Simulation summary

According to rev-vdW-DF2, the reaction Rh(acac)(cod)* + H* → Rh(cod)* + Hacac* on Rh(111) precovered with 10.2 H per nm² (1.57 nm² cell, Hacac: acetylacetone (enol), acac: acetylacetonate, cod: 1,5-cyclooctadiene) (remark: the barrier may be too low, as DFT didn't follow the whole path; DFT didn't follow the whole path) has a Rh-O bond length in the transition state (breaking bond) of 2.18 Å, an O-H bond length in the transition state (forming bond) of 1.27 Å, a ν<sub>imag</sub> of the transition state (magnitude, slab frozen) of 1080 cm^-1, a net charge on the adsorbate at the saddle point (Bader partitioning) of 0.07 e and a zero-point vibrational energy correction to the forward reaction barrier of -0.09 eV.